| Compound | Symmetry | System | Theory | Remark | Surface energy [J/m²] |
|---|---|---|---|---|---|
| monoclinic Cd₂Be₃Se₄S | P2₁, #4 | (101̄) facet | r²SCAN+rVV10 | - | 0.5 |
| HfGeSi | Cmcm | (041) surface | DFT (r2SCAN) | - | 1.3 |
| trigonal Hf₂AsN₂ | P3̄m1, #164 | (011̄3) facet | DFT (r2SCAN) | - | 1.0 |
| orthorhombic CuSiAsS | Pmn2₁, #31 | (010) facet | DFT (r2SCAN) | - | 0.4 |
| rhombohedral Zr₃SiS₄ | R3̄m, #166 | (0001) facet | DFT (r2SCAN) | - | 0.0 |
| orthorhombic distrontium stannate (Sr₂SnO₄) | Pbam, #55 | (011) facet | DFT (r2SCAN) | - | 1.0 |
| Mg5InAl9Te20 | I-4 | (100) surface | r²SCAN+rVV10 | - | 0.6 |
| Na11Sb3S16 | P1 | (112) surface | DFT (r2SCAN) | - | 0.2 |
| triclinic Cu₂InAlSe₃S | P1, #1 | (100) facet | DFT (r2SCAN) | - | 0.4 |
| cubic In₃Bi | Pm3̄m, #221 | (111) facet | r²SCAN+rVV10 | - | 0.5 |
| RaBa3O4 | Pm-3m | (110) surface | DFT (LDA) | - | 0.6 |
| tetragonal strontium metatantalate (SrTa₂O₆) | I4/mmm, #139 | (201) facet | DFT (r2SCAN) | - | 1.6 |
| orthorhombic Rb₂MgO₂ | Ibam, #72 | (100) facet | r²SCAN+rVV10 | - | 0.6 |
| Ba6PtBi2 | Immm | (031) surface | r²SCAN+rVV10 | perhaps lowered by a distortion | 0.4 |
| orthorhombic zinc germanium dinitride (ZnGeN₂) | Pca2₁, #29 | (100) facet | DFT (r2SCAN) | - | 2.1 |
| orthorhombic Ca₄Bi₆O₁₃ | Amm2, #38 | (010) facet | DFT (r2SCAN) | - | 0.3 |
| monoclinic VRu₂Ir₂ | C2/c, #15 | (021) facet | DFT (r2SCAN) | - | 3.0 |
| rhombohedral CsZrTe₂ | R3̄m, #166 | (011̄2) facet | r²SCAN+rVV10 | - | 0.4 |
| cubic CoRhGa₂ | Fm3̄m, #225 | (210) facet | DFT-PBEsol | - | 1.8 |
| hexagonal Ti₂BP | P6₃/mmc, #194 | (202̄1) facet | DFT (r2SCAN) | - | 2.1 |
| monoclinic TaMo₅N₉ | Cm, #8 | (133̄) facet | DFT (r2SCAN) | - | 2.2 |
| La3Sc5O12 | Pm | (100) surface | DFT (r2SCAN) | - | 1.2 |
| NbB2 | P-3m1 | (0001) surface | DFT-PBEsol | - | 0.8 |
| orthorhombic MnSn | Pnma, #62 | (210) facet | DFT (r2SCAN) | - | 0.7 |